Task: estimate the r²SCAN + a Boltzmann size-effect model result for osbornite (titanium nitride) (single-crystalline, (001) top surface, in-plane current with I ⟂ [110], specularity parameter p = 0 at all surfaces) (remark: not checked against measurements; its bulk resistivity comes from a calculation that missed its lab check).
Answer: resistivity of a 5 nm wide square wire at 295 K 28.3 μΩ cm, resistivity of a 10 nm wide square wire at 295 K 21.9 μΩ cm and resistivity of a 20 nm wide square wire at 295 K 19.0 μΩ cm

Q: What does r²SCAN+rVV10 give for the reaction Si-O + HF → Si-F + H-O of one molecule with one Si-O bond in reduced-density amorphous SiO2 (TS, one representative site with initial d(Si–O) = 1.62 Å and ∠Si–O–Si = 125°, attacked Si neighbors 4 O, leaving O neighbors 2 Si) (remark: the glass is a bond-switching model; the attacked bond doesn't fully break)?
A: The imaginary frequency ωi of the unstable mode in an otherwise rigid glass is 395 cm⁻¹, the distance of the departing oxygen atom from the attacked silicon atom is 1.76 angstrom, the interatomic distance from the attacked Si center to the F of the reacting molecule is 1.97 angstrom, the d(F_molecule–H_transferred) is 1.31 angstrom and the O···H distance (leaving atom to transferred atom) is 1.09 angstrom.

Q: What does one-shot HSE06 on r²SCAN+rVV10 orbitals and geometries give for a freestanding (111)-oriented Hf0.5Zr0.5O2 thin film 8 cation layers thick, cut from the ferroelectric orthorhombic Pca2_1 phase (polarization along c, alternating Hf and Zr planes, 4 O per 45 Å² cell on each surface replaced by 2 F each) (remark: not checked against measurements; includes the effect of the field from its faces' net charge)?
A: The excess energy normalised to surface area, averaged over both sides, taking the crystal and free HF and H2O at 0 K as zero is -0.697 J/m2, the relative energy ΔE with the bulk m-phase (P21/c) and isolated HF and H2O at 0 K as reference states is -57.2 meV per cation and the formation energy of the F-substituted slab from the clean slab and HF with loss of H2O, per O replaced by 2 F (negative if favourable) is -1.466 eV.

Task: estimate the vdW-DF2 result for adsorption structure of ZrCl4 on bare, non-hydroxylated β-Mo2N(001) (adsorbed without dissociation, 0.69/nm²) (remark: the surface is metastable, as it has a lower form).
Answer: shortest bond length between an Zr atom of the adsorbate and an Mo atom of the surface 3.04 angstrom